We ran DFT-PBEsol on a neutral aluminum vacancy defect (site 1 of 3) in Al$_4$AgAu$_3$La$_2$ [P$\bar{4}$m2] (cell size N$_{atoms}$ = 30) and found that its density of electronic states g(E) within roughly 0.4 eV on either side of the Fermi level is 0.605 states/eV per atom.
We ran optB88-vdW on a neutral vanadium vacancy defect in Mo$_5$VGe$_2$ [P$\bar{4}$m2] (cell size N$_{atoms}$ = 32) and found that its density of electronic states g(E) within roughly 0.4 eV on either side of the Fermi level is 0.566 states/eV per atom.
We ran SCAN on W$_4$NbZr [F$\bar{4}$3m] and found that its density of electronic states g(E) within roughly 0.4 eV on either side of the Fermi level is 0.569 states/eV per atom.
We ran HSEsol on a neutral Si vacancy in SrAl3Si [I4mm] (45-atom cell) and found that its density of electronic states g(E) within roughly 0.4 eV on either side of the Fermi level is 0.293 states/eV per atom.
When a neutral interstitial carbon atom in PtRu$_2$Ta [P4/mmm] (cell size N$_{atoms}$ = 32) is calculated with DFT-PBEsol, the density of electronic states g(E) within roughly 0.4 eV on either side of the Fermi level is 0.579 states/eV per atom.
We ran vdW-DF2 on Cu$_4$PtIr$_3$ [C2/m] and found that its density of electronic states g(E) within roughly 0.4 eV on either side of the Fermi level is 1.097 states/eV per atom.
When GaZnCu$_2$Te$_4$ [I$\bar{4}$2m] is calculated with DFT (r2SCAN), the density of electronic states g(E) within roughly 0.4 eV on either side of the Fermi level is 0.439 states/eV per atom.
We ran DFT-PBEsol on Ga$_2$Pd$_9$NiMn$_2$ [Cmmm] (pair in the middle configuration) and found that its density of electronic states g(E) within roughly 0.4 eV on either side of the Fermi level is 0.909 states/eV per atom, its electron spin polarization in an energy window around E$_F$ is -1.30 % and its maximum local spin moment is 3.747 μB.
When copper substituting for silver (8-fold site) in ZnAg$_4$Sr [P$\bar{6}$m2] (1 out of 24) is calculated with r2SCAN+rVV10, the density of electronic states g(E) within roughly 0.4 eV on either side of the Fermi level is 0.381 states/eV per atom.
When Si substituting for Sn in Rh7Sn [Fm-3m] (1 in 4) is calculated with DFT (r2SCAN), the density of electronic states g(E) within roughly 0.4 eV on either side of the Fermi level is 1.030 states/eV per atom.
We ran DFT-PBEsol on silicon substituting for arsenic (5-fold site) in Pd$_4$La$_2$As$_3$Te [C222] (1 out of 9) and found that its density of electronic states g(E) within roughly 0.4 eV on either side of the Fermi level is 0.433 states/eV per atom.
When Al$_2$W$_3$NbTa$_2$ [C2] is calculated with DFT (r2SCAN), the density of electronic states g(E) within roughly 0.4 eV on either side of the Fermi level is 0.860 states/eV per atom and the formation energy referenced to the R32 phases of Ta$_3$W$_3$Al$_2$ and Nb$_3$W$_3$Al$_2$ is -0.137 meV/atom.